Q: What does DFT-HSE06 give for interstitial H near the interface of pseudomorphic Si0.75Ge0.25 on Si(001) (4.1 Å into the Si from interface 1, bonded to 2 Si at charge +1, bonded to 1 Si at charge -1, Fermi level at the VBM of Si0.75Ge0.25, against H2 molecules) (remark: one site in one model; its depth differs with its charge; not checked against measurements)?
A: The ΔE<sub>f</sub>, charge state +1 is 1.13 eV.

Q: What does a collision-limit estimate on PBE0-D3(BJ) give for the gas-phase reaction GeCl3(O2CH) → GeCl3 + O2CH (remark: not checked against measurements)?
A: The log10 of an upper bound on the high-pressure rate constant in s⁻¹ at 200 °C is -18.5, the log10 of an upper bound on the high-pressure rate constant in s⁻¹ at 300 °C is -11.9 and the log10 of an upper bound on the high-pressure rate constant in s⁻¹ at 400 °C is -7.3.

Task: estimate the HSE06 on r2SCAN geometries result for an O atom (bonded to 2 Ga and 1 Zn; 3.11 Å from the defect) at interstitial H (charge -1; as H on metal; nearest metals In at 1.8 Å, Zn at 2.0 Å, In at 2.8 Å, Ga at 2.9 Å and Zn at 3.2 Å) in amorphous phase of In-Ga-Zn-O with 1:3:2 cation stoichiometry (remark: such values missed their lab check; a learned potential made the glass; usually not the lowest form at this charge).
Answer: oxygen-17 quadrupolar coupling C_Q 4.46 MHz

Q: What does harmonic transition-state theory on rev-vdW-DF2 give for the reaction Rh(CH2CHCHCH2)(Cp)* + H* → Rh(CH2CHCHCH2)* + CpH* on Rh(111) (remark: this method missed its lab check on barriers; the saddle is only one stage's, and another may be higher; a lower path, on which other bonds change too, may exist; DFT didn't follow the whole path)?
A: The log10 of the forward rate constant in s⁻¹ at 200 °C, per site at unit coverages is -3.3, the log10 of the forward rate constant in s⁻¹ at 300 °C, per site at unit coverages is -0.5, the log10 of the forward rate constant in s⁻¹ at 400 °C, per site at unit coverages is 1.4 and the 300 °C reverse rate constant per site at unit coverages, log10(k/s⁻¹) is 1.0.

Q: What does r2SCAN on r2SCAN+rVV10 geometries give for a surface Ti atom (bonded to 8 Si, and to Cl of the adsorbate; level with the adsorbate-free surface's top heavy atom) beside intact adsorbed HCl on clean C54-TiSi<sub>2</sub>(001) (surface concentration Γ = 0.64 nm⁻²) (remark: the thin slab distorts; the surface is metastable, as it has a lower form; at best metastable, as a reacted form is lower)?
A: The Ti Bader charge (ground state) is 1.26 e and the Bader charge on core-ionised Ti, counting the hole's positive charge is 0.86 e.

Q: What does transition-state theory on ωB97M-V//r2SCAN+rVV10 give for the reaction O-H* + HfCp(NMe2)3 → O-Hf(C5H5)(NMe2)2* + HNMe2 (HfCp(NMe2)3 = (cyclopentadienyl)tris(dimethylamido)hafnium) at a full inhibitor layer of butyl(dimethylamino)dimethylsilane (bound by SiMe2(nBu)(NMe2) + H* → SiC6H15* + C2H7N; 2.5 per nm²) on amorphous HfO<sub>2</sub> surface with an OH density of 6.7 nm⁻² (A = 1.19 nm², P = 10 Pa) (remark: not checked against measurements; from a constrained structure, not a true saddle; one patch of a glass that a learned potential made; with estimated vibrations)?
A: The log10 of the rate constant from the adsorbed state in s⁻¹ at 250 °C is -52.3.

Q: What does scalar-relativistic LDA give for a neutral Te atom interacting with a neutral Hf atom in vacuum (pair energy minus the sum of the isolated-atom energies, lowest state found) (remark: not checked against measurements)?
A: The V(r = 0.4 Å) is 8180.3 eV, the V(r = 0.45 Å) is 5627.2 eV, the V(r = 0.5 Å) is 3993.8 eV, the V(r = 0.6 Å) is 2165.4 eV, the V(r = 0.7 Å) is 1234.3 eV and the V(r = 0.8 Å) is 725.3 eV.

Task: estimate the DFT-r2SCAN result for interstitial Li at the threading edge (a-type) dislocation in GaN (P63mc) (Burgers vector 1/3⟨11-20⟩, line along [0001], glide plane (1-100), core structure: 5/7 ring, one defect per 10.4 Å of line) (remark: not checked against measurements).
Answer: (+1/0) transition level above the bulk valence band maximum for the defect at the dislocation core 1.18 eV and (0/-1) transition level above the bulk valence band maximum for the defect at the dislocation core 1.73 eV

Q: What does transition-state theory on optB88-vdW//r2SCAN+rVV10 give for tetrakis(dimethylamido)hafnium adsorbed on a full inhibitor layer of thiophene (bound by thiophene → C4H4S*; 2.7 per nm²) on clean W(110) (supercell area of 1.48 nm²) (remark: not checked against measurements; with estimated vibrations)?
A: The Arrhenius activation energy E<sub>a</sub>,des for desorption of the intact molecule, T = 250 °C is 1.02 eV, the decadic logarithm of the molecular desorption rate constant in s⁻¹ at 150 °C is 6.9, the decadic logarithm of the molecular desorption rate constant in s⁻¹ at 250 °C is 9.2 and the decadic logarithm of the molecular desorption rate constant in s⁻¹ at 350 °C is 10.8.

Q: What does HSE06 (partly with r2SCAN force constants) + T-matrix and Boltzmann transport give for Hf<sub>In</sub> in InAs (defect charge +1, concentration 1e20 cm⁻³, carrier-phonon scattering not included) (remark: the same calculation in r2SCAN missed its lab check on dopants that give free carriers)?
A: The κ<sub>L</sub> (300 K, defect mass perturbation only) is 21.6 W m⁻¹ K⁻¹.

Q: What does DFT-HSE06 give for technetium on the gallium site in CuAu-I ordered In0.5Ga0.5As (No. 115) (net spin 1 μB at charge +1 and 0 μB at charge 0)?
A: The generalized coordinate change ΔQ, charge states +1/0 is 1.17 amu^½ Å and the largest atom displacement on changing charge state, +1/0 is 0.03 Å.

Q: What does PBE0-D3(BJ)//ωB97X-D3(BJ) give for the gas-phase dissociative electron attachment e⁻ + Pd(allyl)2 → Pd(allyl)⁻ (rearranged) + allyl (remark: not checked against measurements)?
A: The thermodynamic energy threshold E<sub>thr</sub> at 0 K is 2.01 eV.

Q: What does B2GP-PLYP-D3(BJ)//ωB97X-D3(BJ) give for the gas-phase dissociative ionization e⁻ + GeMeCl3 → GeCl3⁺ + CH3 + 2 e⁻ (remark: not checked against measurements)?
A: The thermodynamic energy threshold E<sub>thr</sub> at 0 K is 11.79 eV.

Task: estimate the LAK on r2SCAN geometries result for C-doped Ge (Fd-3m, 3.4×10²⁰ cm⁻³, 0.781 at.% substitutional C) (periodic dopants in charge state q = 0, undoped lattice parameters from r2SCAN, w/o SOC, CB edge taken as E<sub>c</sub>(L)) (remark: the same calculation in HSE06 missed its lab check; other states lie between the host-like edges).
Answer: calculated doping-induced band gap change between the host-like band edges -0.049 eV

Task: estimate the r2SCAN+rVV10 result for the band of the symmetric Si-O stretch of O bonded to two Si (mixed with the skeletal bend at Si bonded to C and three O; motion of the slab's own bonds; one mode per cell) at the reacting site after the step O-H* + Si(nPr)(OMe)3 → O-Si(nPr)(OMe)2* + MeOH on hydroxylated (101) face of α-cristobalite SiO<sub>2</sub> with 4.9 OH nm⁻² present as single silanols (simulation cell of 1.6 nm²) (remark: the product may have lower forms).
Answer: average bond length for the stretching mode 1.615 Å and bond-parallel Cartesian force constant k<sub>∥</sub> between the two bonded atoms 26.3 eV/Å²

Task: estimate the HSE06-D3(BJ)//r2SCAN+rVV10 result for the reaction GeH4(g) + H* → GeH3* + H2(g) (exchange with a surface group; the molecule's Ge atom gives one of its own H atoms to the leaving group, and takes the surface's) at a surface Ge atom next to Ge on H-covered Si(001)-2×1 (2.36 nm² cell) (remark: not checked against measurements).
Answer: adsorption energy before reaction (negative if bound) -0.29 eV, reaction energy with both reactants and products at infinite separation -0.53 eV, pre-desorption reaction energy, from separated reactants to adsorbed products -0.58 eV and desorption energy E<sub>des</sub> (gaseous product) 0.05 eV